dissociation of adsorbed CHCHCHCO into adsorbed CHCHCHC and O on Cu(111) | r2SCAN+rVV10//rev-vdW-DF2 (remark: not checked against measurements) | reaction energy for separately adsorbed reactants and products: 0.52 eV
C–H bond scission in adsorbed ethylcyclopentadienyl to give cyclo[C(CHCH$_{3}$)CHCHCHCH]* + H* on Ru(10$\bar{1}$1) | r2SCAN+rVV10//rev-vdW-DF2 (remark: not checked against measurements) | reaction energy for separately adsorbed reactants and products: -0.72 eV